Compound  Symmetry  Case  Functional  Remark  Mean distance from the doped site to its 13 nearest neighbours [Å]
CoPtNi2Al2  P4mm  Ru_Co, 1-in-4 replacement  r²SCAN  doubtful: the result may have an error that comes from the set-up or the analysis  2.690